Computed values

compound  space group  functional  theoretical bandgap [eV]
NiCo4  Immm, no. 71  rVV10  0.00